DFT results

When Mn on Hf's site in monoclinic HfO2 (P21/c) (charge -2, 5 unpaired electrons) is calculated with r2SCAN, the Mn self-force constant along the softest principal axis is 7.2 eV/Å², the on-site force constant of Mn along the intermediate principal axis is 9.4 eV/Å² and the on-site spring constant k$_{max}$ of manganese in the direction of greatest stiffness is 10.3 eV/Å².